We ran r²SCAN-L on GaLaPd4 in Cmmm and found that its theoretical E_gap is 0.0 eV. We ran r²SCAN+rVV10 on BiInSSe2 in P3m1 (remark: doubtful) and found that its electron effective mass is 0.18 m_0.